Within HSE12s, trigonal MoRuIrO$_{6}$ [P3m1] is found to have a calculated bandgap of 0.00 eV.
Within PBE0@PBE, cubic Rb$_{2}$AgBiCl$_{6}$ [Fm$\bar{3}$m] (cell parameters taken from Cs$_{2}$AgBiCl$_{6}$) is found to have a calculated bandgap of 3.60 eV.
orthorhombic BeHgCdSe$_{3}$ [Imm2] was studied in HSE06, where its calculated bandgap equals 1.31 eV.
La2NiSi3 [Pmm2] (on the lattice of Sr2NiSi3) was studied in LDA, where its calculated bandgap equals 0.00 eV.
Within HSE06, beta-AgAlO$_{2}$ is found to have a calculated bandgap of 2.38 eV. Measurements on it find a band gap of 2.95 eV (orthorhombic β).
Within LAK, rhombohedral Ga$_{5}$P$_{2}$As$_{2}$Sb [R3m] is found to have a calculated bandgap of 0.43 eV.
orthorhombic V$_{3}$MoW [Cmcm] was studied in r2SCAN, where its calculated bandgap equals 0.00 eV.
NbZrAg [I4mm] (on the lattice of HfZrAg) was studied in WC, where its calculated bandgap equals 0.00 eV.
rhombohedral VS$_{2}$ [R$\bar{3}$m] (cell parameters taken from TaS$_{2}$) was studied in rVV10+SOC, where its calculated bandgap equals 0.00 eV.
monoclinic CaSe$_{3}$ [Pc] was studied in rev-vdW-DF2 (remark: doubtful: the gap is so narrow that the bands may be crossed or inverted), where its calculated bandgap equals 0.07 eV.
monoclinic Na$_{4}$H$_{4}$TeS$_{3}$ [Cm] was studied in HSE06, where its calculated bandgap equals 1.65 eV.
rhombohedral ZnPb$_{3}$S$_{3}$Se [R3m] (cell parameters taken from SnPb$_{3}$S$_{3}$Se) was studied in PBEsol (remark: doubtful: a control may not isolate what it is meant to, or may not be quite as described), where its calculated bandgap equals 0.66 eV.
Within DSH, AsSeCl [P3m1] (at 2 GPa) is found to have a calculated bandgap of 1.68 eV.
trigonal HfSnS$_{2}$Se$_{2}$ [P$\bar{3}$m1] was studied in rVV10 (remark: doubtful: it relaxed to a cell whose proportions differ from the given one's by over 8%), where its calculated bandgap equals 0.16 eV.
SrCa2PbTe2Se2 [P2/m] was studied in r²SCAN50+SOC, where its calculated bandgap equals 4.37 eV.
NiAs-type MgSe [P6$_{3}$/mmc] (under biaxial strain of +1.5% in the (0001) plane, other dimensions fixed) was studied in PBEsol, where its calculated bandgap equals 2.19 eV. Measurements on unstrained MgSe (zincblende, F-43m) find a band gap of 4.0 eV.
tetragonal CeTaSbO [P4/nmm] was studied in PBEsol+SOC, where its calculated bandgap equals 0.00 eV.
cubic BaCa [Fd$\bar{3}$m] was studied in PBEsol, where its calculated bandgap equals 0.00 eV.
tetragonal YIn$_{2}$GaN$_{4}$ [P$\bar{4}$2m] was studied in HSE06, where its calculated bandgap equals 1.71 eV.
tetragonal FeCoPt$_{2}$ [P4/mmm] was studied in HSE12s, where its calculated bandgap equals 0.00 eV.
rhombohedral SnGePAs [R3m] was studied in r2SCAN, where its calculated bandgap equals 0.00 eV.
trigonal Ga$_{5}$AlN$_{2}$P$_{4}$ [P3m1] (cell parameters taken from Ga$_{5}$AlN$_{2}$As$_{4}$) was studied in MVS, where its calculated bandgap equals 0.00 eV.
Within DD-RSH-CAM, orthorhombic In$_{2}$SSe$_{2}$ [Imm2] is found to have a calculated bandgap of 2.00 eV.
Within M06-SX, monoclinic Sr$_{2}$Sc$_{2}$O$_{5}$ [C2/m] is found to have a calculated bandgap of 5.21 eV.